Computed values

Formula, Space group, Functional, ΔH_f [eV/atom]
triclinic AuPSe4, P-1, rev-vdW-DF2, 0.00